* BaK$_{3}$ (space group Fm$\bar{3}$m): PET-MAD-S 1.6 (machine-learned potential) energy of mixing from K and Ba in the Im-3m structure 108.8 meV/atom